Computed values

Crystal	System	Functional	Remark	Stretched Si-H bond length in the TS geometry (bond breaking) [Å]	Magnitude of the imaginary frequency at the transition state in the rigid-slab approximation [cm⁻¹]	net adsorbate charge at the transition state from Bader analysis [e]	ZPE correction to E_a,fwd [eV]
the reaction SiH4* → SiH3* + H* on Si-terminated C54-TiSi2(111) precovered with 8.8 Br per nm²	1.36 nm² cell	rev-vdW-DF2	the layer has a lower arrangement that the search missed; the barrier may be too high, as the path starts above the reactants' lowest state; the surface itself rearranges; counts from the reactant's rearranged layer; the top may be too high, as its layer is in a higher form than the reactant's; the search may have missed a lower arrangement of the layer; may include a further rebuilding of the surface; the layer is metastable	1.72	166	-0.15	-0.03
the reaction cyclo[CH(SiH2)CHCHCHCH]* → cyclo[CH(SiH)CHCHCHCH]* + H* on Co/Si-terminated CoSi(100)	-	rev-vdW-DF2	-	2.54	245	-0.17	-0.07
splitting of chemisorbed SiH2Br2 into adsorbed SiHBr2 and a hydrogen adatom on Si-terminated Mo3Si(110)	-	rev-vdW-DF2	it probably has a faster way to split	2.24	504	-0.60	-0.06
the reaction SiH3CH3* → SiH2CH3* + H* on Si-terminated TiSi(210) (axes b < c < a)	-	rev-vdW-DF2	-	2.15	639	-0.70	-0.09